Simulation summary

Task: estimate the r2SCAN+rVV10 result for the band of the O-H stretch of weakly hydrogen-bonded OH bonded to Si (the highest in wavenumber of 3 such; one mode per cell) at the reacting site after the step O-H* + HfI4 → O-HfI3* + HI on hydroxylated (101) face of α-cristobalite SiO2 with 4.9 OH nm⁻² present as single silanols (1.6 nm² cell) (remark: such values missed their lab check in r2SCAN+rVV10; the product may have lower forms; rough for a hydrogen-bonded group).
Answer: anharmonic wavenumber (Morse estimate) 3590 cm-1